At the BLYP level, anti-rutile Ti₂N shows a density of states within about 0.2 eV of the Fermi level of 0.497 states/eV per atom.